bare wurtzite ZnO(10-10), ordered monolayer of the thiol C11H24S (R-SH → RS* + H*, R = undecyl, H* on a surface anion), 2.98 molecules per nm², 1 per cell; BEEF-vdW on rev-vdW-DF2 geometries (remark: this kind of calculation missed its lab check; such changes were mostly too negative); WF shift vs. uncoated substrate (flat-band vacuum-level step) -1.07 eV
bare monoclinic ZrO$_2$(001) substrate, ordered monolayer of the amine C12H27N (R-NH2 → RNH2*, R = dodecyl), 3.73 molecules per nm², 1 per cell; optB88-vdW on rev-vdW-DF2 geometries (remark: this kind of calculation missed its lab check; such changes were mostly too negative; the surface may rebuild to a lower form); WF shift vs. uncoated substrate (flat-band vacuum-level step) -2.33 eV
(0001) face of bare rhenium, ordered monolayer of the carboxylic acid C7H6O2 (R-COOH → RCOO* + ½ H2, R = phenyl), 5.08 molecules per nm², 2 per cell; optB88-vdW on rev-vdW-DF2 geometries (remark: this kind of calculation missed its lab check; such changes were mostly too negative; noisy by about 0.05 eV); change in work function after coating (Δφ) -1.89 eV
(111) face of bare aluminum, ordered monolayer of the phosphonic acid C11H26NO3P (R-PO(OH)2 → RPO3H* + ½ H2, R = 11-aminoundecyl), 4.84 molecules per nm², 1 per cell; rev-vdW-DF2 (remark: this kind of calculation missed its lab check; such changes were mostly too negative; a thicker slab binds a little more weakly); change in work function after coating (Δφ) -2.21 eV
bare Ag(111), ordered monolayer of the carboxylic acid C7H5F9O2 (R-COOH → RCOO* + ½ H2, R = 1H,1H,2H,2H-perfluorohexyl), 3.47 molecules per nm², 1 per cell; BEEF-vdW on rev-vdW-DF2 geometries (remark: this kind of calculation missed its lab check; such changes were mostly too negative); change in work function after coating (Δφ) 1.62 eV
clean rutile SnO$_2$(110) slab, ordered monolayer of the carboxylic acid C12H25NO2 (R-COOH → RCOO* + H*, R = 11-aminoundecyl, H* on a surface anion), 4.66 molecules per nm², 2 per cell; r²SCAN+rVV10 on rev-vdW-DF2 geometries (remark: this kind of calculation missed its lab check; sensitive to the slab's thickness; such changes were mostly too negative; not every molecule is bonded to the surface; protons moved, so the layer isn't quite the equation's product); WF shift vs. uncoated substrate (flat-band vacuum-level step) -3.32 eV
(111) face of bare rhodium, ordered monolayer of the phosphonic acid C4H11O3P (R-PO(OH)2 → RPO3H* + ½ H2, R = butyl), 3.22 molecules per nm², 1 per cell; r²SCAN+rVV10 on rev-vdW-DF2 geometries (remark: this kind of calculation missed its lab check; such changes were mostly too negative); change in work function after coating (Δφ) -1.30 eV
clean (101) facet of anatase-phase TiO$_2$, ordered monolayer of the phosphonic acid C7H9O3P (R-PO(OH)2 → RPO3H* + H*, R = benzyl, H* on a surface anion), 3.45 molecules per nm², 2 per cell; optB88-vdW on rev-vdW-DF2 geometries (remark: this kind of calculation missed its lab check; such changes were mostly too negative); WF shift vs. uncoated substrate (flat-band vacuum-level step) -1.09 eV
clean rutile GeO$_2$(110) slab, ordered monolayer of the sulfonic acid C10H5F17O3S (R-SO3H → RSO3* + H*, R = 1H,1H,2H,2H-perfluorodecyl, H* on a surface anion), 2.8 molecules per nm², 1 per cell; optB88-vdW on rev-vdW-DF2 geometries (remark: this kind of calculation missed its lab check; sensitive to the slab's thickness; such changes were mostly too negative); WF shift vs. uncoated substrate (flat-band vacuum-level step) -0.97 eV
H-passivated Si(110) surface with one H per top-layer Si, ordered monolayer of the alkyne C12H5F17 (Si-H* + R-C≡CH → Si-CH=CHR*, R = 1H,1H,2H,2H-perfluorodecyl), 3.19 molecules per nm², 2 per cell; rev-vdW-DF2 (remark: this kind of calculation missed its lab check; such changes were mostly too negative); WF shift vs. uncoated substrate (flat-band vacuum-level step) 0.27 eV
bare RuAl(110) surface, ordered monolayer of the alcohol C12H26O (R-OH → RO* + ½ H2, R = dodecyl), 5.32 molecules per nm², 2 per cell; BEEF-vdW on rev-vdW-DF2 geometries (remark: this kind of calculation missed its lab check; r2SCAN+rVV10's magnetism here may be an artefact; such changes were mostly too negative); change in work function after coating (Δφ) -2.09 eV
(111) face of bare iridium, ordered monolayer of the alkyne C10H18 (R-C≡CH → RCC* + ½ H2, R = octyl), 4.49 molecules per nm², 2 per cell; rev-vdW-DF2 (remark: this kind of calculation missed its lab check; such changes were mostly too negative); change in work function after coating (Δφ) -1.91 eV
bare hexagonal La$_2$O$_3$(0001), ordered monolayer of the phosphonic acid C6H7O3P (R-PO(OH)2 → RPO3H* + H*, R = phenyl, H* on a surface anion), 4.99 molecules per nm², 2 per cell; optB88-vdW on rev-vdW-DF2 geometries (remark: this kind of calculation missed its lab check; such changes were mostly too negative; protons moved, so the layer isn't quite the equation's product; includes a rearrangement of the surface); WF shift vs. uncoated substrate (flat-band vacuum-level step) -0.39 eV
(100) face of bare copper, ordered monolayer of the amine C6H7N (R-NH2 → RNH2*, R = phenyl), 3.94 molecules per nm², 2 per cell; rev-vdW-DF2 (remark: this kind of calculation missed its lab check; such changes were mostly too negative; not every molecule is bonded to the surface); change in work function after coating (Δφ) -1.16 eV
bare tetragonal SrTiO3(001), TiO2-ended, ordered monolayer of the amine C4H11N (R-NH2 → RNH2*, R = butyl), 4.95 molecules per nm², 3 per cell; r²SCAN+rVV10 on rev-vdW-DF2 geometries (remark: this kind of calculation missed its lab check; such changes were mostly too negative); WF shift vs. uncoated substrate (flat-band vacuum-level step) -2.86 eV
bare NiAl(110), ordered monolayer of the carboxylic acid C11H5F17O2 (R-COOH → RCOO* + ½ H2, R = 1H,1H,2H,2H-perfluorodecyl), 2.47 molecules per nm², 2 per cell; r²SCAN+rVV10 on rev-vdW-DF2 geometries (remark: this kind of calculation missed its lab check; such changes were mostly too negative); change in work function after coating (Δφ) -0.36 eV